α-cristobalite SiO2(101) with 2.4 OSiMe3 and 2.4 OH per nm², surface Si atom (bonded to O and 2 C, and to C of the adsorbate; 1.3 Å below the adsorbate-free surface's top heavy atom) beside reacted C2H2 (turned into C3H5 (with CH3 from the slab, on Si)), coverage 0.61 per nm² by HSE06 ΔSCF on r²SCAN+rVV10 geometries (remark: its lab check passed, but had no case like this; one of several forms of this termination; other products may be lower) => Si 2p3/2 binding energy (referenced to the vacuum level of the adsorbate-free surface, calibrated to one measured line) 105.62 eV, Si 2p3/2 CLS relative to the substrate component -2.24 eV
F-terminated Si(100)-(2×1) (one F per dimer atom), surface Si atom (bonded to F and 3 Si, and to N of the adsorbate; 1.2 Å below the adsorbate-free surface's top heavy atom) beside intact adsorbed ZrCp(NMe2)3, adsorbed at an areal density of 0.85/nm² by HSE06 ΔSCF on r²SCAN+rVV10 geometries (remark: its lab check passed, but had no case like this; at best metastable, as a reacted form is lower) => Si 2p3/2 binding energy (referenced to the vacuum level of the adsorbate-free surface, calibrated to one measured line) 106.98 eV, Si 2p3/2 CLS relative to the substrate component 1.26 eV
clean Si0.5Ge0.5(100)-p(2×2) with buckled dimers, Si atom (bonded to H and 3 C) of intact adsorbed SiHMe3, adsorbed at an areal density of 0.82/nm² by HSE06 ΔSCF on r²SCAN+rVV10 geometries (remark: its lab check passed, but had no case like this; one random arrangement of the alloy; less sure, as electrons probably drifted into a level that the hole pulls down) => Si 2p3/2 binding energy (referenced to the vacuum level of the adsorbate-free surface, calibrated to one measured line) 105.91 eV, Si 2p3/2 CLS relative to the substrate component 1.68 eV
clean C54-TiSi2(001), surface Si atom (bonded to 3 Si and 4 Ti, and to O of the adsorbate; level with the adsorbate-free surface's top heavy atom) beside intact adsorbed SO2, adsorbed at an areal density of 0.64/nm² by r²SCAN ΔSCF on r²SCAN+rVV10 geometries (remark: its lab check passed, but had no case like this; the thin slab distorts; the surface is metastable, as it has a lower form; at best metastable, as a reacted form is lower) => binding energy of the Si 2p3/2 photoemission line (zero at the Fermi level, calibrated using one measured line) 99.79 eV, Si 2p3/2 CLS relative to the substrate component 0.81 eV, Si 2p3/2 CLS in the initial-state approximation, relative to the substrate peak 0.82 eV, final-state relaxation term in BE(Si 2p3/2) − BE(substrate Si 2p3/2) -0.01 eV